{"formula": "monoclinic LaAu9Ga3 intermetallic", "sg": "C2/m", "xc": "r2SCAN", "La-site Vzz [×10²¹ V/m²]": -1.62, "quadrupole asymmetry parameter for lanthanum": 0.91, "magnitude of CQ(La) [MHz]": 8.09, "highest-frequency La NQR line [MHz]": 1.58}
{"formula": "monoclinic cesium chromium selenide (Cs3Cr2Se4)", "sg": "C2/c", "xc": "r2SCAN+rVV10", "Cr-site Vzz [×10²¹ V/m²]": -1.01, "quadrupole asymmetry parameter for chromium": 0.80, "magnitude of CQ(Cr) [MHz]": 3.68, "highest-frequency Cr NQR line [MHz]": 2.03}
{"formula": "orthorhombic BaLaCuTeSe2", "sg": "Pnma", "xc": "r2SCAN+rVV10", "Ba-site Vzz [×10²¹ V/m²]": -3.10, "quadrupole asymmetry parameter for barium": 0.95, "magnitude of CQ(Ba) [MHz]": 17.7, "highest-frequency Ba NQR line [MHz]": 10.1, "La-site Vzz [×10²¹ V/m²]": 4.07, "quadrupole asymmetry parameter for lanthanum": 0.91}
{"formula": "hexagonal LaRhPdSn intermetallic", "sg": "P-6m2", "xc": "r2SCAN", "Rh-site Vzz [×10²¹ V/m²]": 5.14, "quadrupole asymmetry parameter for rhodium": 0.00, "Pd-site Vzz [×10²¹ V/m²]": 4.47, "quadrupole asymmetry parameter for palladium": 0.00, "magnitude of CQ(Pd) [MHz]": 71.4, "highest-frequency Pd NQR line [MHz]": 21.4}
{"formula": "triclinic C13H13N3O2S", "sg": "P-1", "xc": "r2SCAN+rVV10", "S-site Vzz [×10²¹ V/m²]": -22.8, "quadrupole asymmetry parameter for sulfur": 0.85, "magnitude of CQ(S) [MHz]": 38.2, "highest-frequency S NQR line [MHz]": 21.3}
{"formula": "Li2MnSiS4", "sg": "I-4", "xc": "r2SCAN", "Mn-site Vzz [×10²¹ V/m²]": -0.67, "quadrupole asymmetry parameter for manganese": 0.00, "magnitude of CQ(Mn) [MHz]": 5.37, "highest-frequency Mn NQR line [MHz]": 1.61, "Si-site Vzz [×10²¹ V/m²]": 0.17, "quadrupole asymmetry parameter for silicon": 0.00}
{"formula": "tetragonal MnPd5Au2 intermetallic", "sg": "I4/mmm", "xc": "r2SCAN", "Mn-site Vzz [×10²¹ V/m²]": -0.30, "quadrupole asymmetry parameter for manganese": 0.56, "magnitude of CQ(Mn) [MHz]": 2.37, "highest-frequency Mn NQR line [MHz]": 0.675}
{"formula": "CsAg2I2Br", "sg": "P21/m", "xc": "r2SCAN+rVV10", "Br-site Vzz [×10²¹ V/m²]": 14.4, "quadrupole asymmetry parameter for bromine": 0.77, "magnitude of CQ(Br) [MHz]": 108, "highest-frequency Br NQR line [MHz]": 59.0}
{"formula": "rhombohedral Zr2MnIr3 intermetallic", "sg": "R-3m", "xc": "r2SCAN", "Zr-site Vzz [×10²¹ V/m²]": 1.38, "quadrupole asymmetry parameter for zirconium": 0.45, "magnitude of CQ(Zr) [MHz]": 5.89, "highest-frequency Zr NQR line [MHz]": 1.70, "Mn-site Vzz [×10²¹ V/m²]": -4.26, "quadrupole asymmetry parameter for manganese": 0.13}
{"formula": "tetragonal HfCuGa5 intermetallic", "sg": "P4/mmm", "xc": "r2SCAN", "Hf-site Vzz [×10²¹ V/m²]": -6.75, "quadrupole asymmetry parameter for hafnium": 0.00, "magnitude of CQ(Hf) [MHz]": 550, "highest-frequency Hf NQR line [MHz]": 118, "Cu-site Vzz [×10²¹ V/m²]": 1.37, "quadrupole asymmetry parameter for copper": 0.00}
{"formula": "orthorhombic SrRhBi intermetallic", "sg": "Pnma", "xc": "r2SCAN+rVV10", "Bi-site Vzz [×10²¹ V/m²]": 22.1, "quadrupole asymmetry parameter for bismuth": 0.17, "magnitude of CQ(Bi) [MHz]": 226, "highest-frequency Bi NQR line [MHz]": 37.5}
{"formula": "tetragonal zirconium iron ruthenium boride (Zr2FeRu5B2)", "sg": "P4/mbm", "xc": "r2SCAN", "Zr-site Vzz [×10²¹ V/m²]": 5.55, "quadrupole asymmetry parameter for zirconium": 0.68, "magnitude of CQ(Zr) [MHz]": 23.6, "highest-frequency Zr NQR line [MHz]": 6.59, "Fe-site Vzz [×10²¹ V/m²]": -0.28, "quadrupole asymmetry parameter for iron": 0.00}
{"formula": "La3RhTe2", "sg": "I4/mmm", "xc": "r2SCAN+rVV10", "Rh-site Vzz [×10²¹ V/m²]": 25.4, "quadrupole asymmetry parameter for rhodium": 0.00, "Te-site Vzz [×10²¹ V/m²]": -3.15, "quadrupole asymmetry parameter for tellurium": 0.00}
{"formula": "monoclinic strontium uranium nitride (Sr3UN4)", "sg": "P2/c", "xc": "r2SCAN", "U-site Vzz [×10²¹ V/m²]": -22.2, "quadrupole asymmetry parameter for uranium": 0.96}
{"formula": "BaAgPuTe3", "sg": "Cmcm", "xc": "r2SCAN+rVV10", "Ag-site Vzz [×10²¹ V/m²]": 1.74, "quadrupole asymmetry parameter for silver": 0.99, "Ba-site Vzz [×10²¹ V/m²]": -2.53, "quadrupole asymmetry parameter for barium": 0.08, "magnitude of CQ(Ba) [MHz]": 14.4, "highest-frequency Ba NQR line [MHz]": 7.22}
{"formula": "Sr6P2NS", "sg": "P21/c", "xc": "r2SCAN+rVV10", "S-site Vzz [×10²¹ V/m²]": -2.43, "quadrupole asymmetry parameter for sulfur": 0.89, "magnitude of CQ(S) [MHz]": 4.08, "highest-frequency S NQR line [MHz]": 2.29}